Simulation summary

r2SCAN run on EuAg2Au3 (P6/mmm) (remark: doubtful: it includes the strain energy of another functional's geometry) finished: energy of mixing from EuAu5 and EuAg5 in the P6/mmm structure = -17.82 meV/atom